- KMo2AgC2 [P-6m2], neutral C vacancy, 24-atom cell, from the pure elements: PET-MAD-S 1.6 (machine-learned potential) defect formation energy 1.12 eV
- InGa2Al2N5 [R3m], neutral N vacancy (site 3 of 5), 30-atom cell, from the pure elements: MACE-MPA-0 (machine-learned potential) defect formation energy 3.51 eV
- ordered Ge$_{0.5}$Si$_{0.5}$O$_2$ [#4], neutral O self-interstitial, 24-atom cell, chemical potentials of the pure elements: PBEsol defect formation energy 1.69 eV
- ordered Sn$_{0.1}$Si$_{0.4}$Ge$_{0.5}$ [#8], neutral vacant Si site (site 1 of 2), 30-atom cell, chemical potentials of the pure elements: MACE-MPA-0 (machine-learned potential) defect formation energy 0.86 eV
- ordered W$_{0.25}$Mo$_{0.75}$SSe [#156], neutral vacant S site (site 1 of 4), 36-atom cell, chemical potentials of the pure elements: PBEsol (remark: doubtful: it includes the strain energy of another functional's geometry) defect formation energy 3.57 eV
- hexagonal Ge$_2$Bi$_2$Te$_5$ [#164], neutral Ge self-interstitial, 36-atom cell, chemical potentials of the pure elements: LDA (remark: doubtful: it includes the strain energy of another functional's geometry) defect formation energy 1.22 eV
- Ge3C2S2 [P3], neutral C interstitial, 28-atom cell, from the pure elements: BLYP (remark: doubtful: it includes the strain energy of another functional's geometry) defect formation energy 1.00 eV
- ZrTiNbN3 [Imm2], neutral Zr-on-Nb antisite, 30-atom cell, from the pure elements: r2SCAN defect formation energy -1.52 eV
- WTiMo2Te8 [Cm], neutral W interstitial, 24-atom cell, from the pure elements: optB88-vdW (remark: doubtful: it includes the strain energy of another functional's geometry) defect formation energy 1.85 eV
- 2H-carborundum, neutral Li in an interstitial position, in-plane strain: -0.75% biaxial, plane: (0001), cell size: 48 atoms, μ_Si at the Si-rich limit: LDA (remark: doubtful: it includes the strain energy of another functional's geometry) defect formation energy 2.80 eV
- ordered In$_{0.5}$Al$_{1.5}$O$_3$ [#146], neutral vacant In site, 40-atom cell, chemical potentials of the pure elements: WC (remark: doubtful: it includes the strain energy of another functional's geometry) defect formation energy 7.88 eV
- CrN [I4/mmm], neutral Cr vacancy, 32-atom cell, Cr-rich: LAK (remark: doubtful: it includes the strain energy of another functional's geometry) defect formation energy 3.92 eV
- TaSi3C2Ge2 [Pm], neutral C vacancy (3-fold site), 32-atom cell, from the pure elements: PBE defect formation energy 1.76 eV
- ordered NaCl$_{0.75}$Br$_{0.25}$ [#71], neutral vacant Cl site (site 1 of 2), referenced to the elemental phases, 32 atoms per supercell, biaxial ε$_∥$ = -0.75% in (100): MACE-MPA-0 (machine-learned potential) defect formation energy 3.71 eV
- HfGeO$_4$ (hafnium germanate) [#15], neutral vacant Ge site, 24-atom cell, chemical potentials of the pure elements: LDA (remark: doubtful: it includes the strain energy of another functional's geometry) defect formation energy 12.15 eV
- Se [P3121], neutral Se interstitial, under -0.8% of biaxial strain in the (0001) plane, 27-atom cell, from the pure elements: PBE (remark: doubtful) defect formation energy 1.99 eV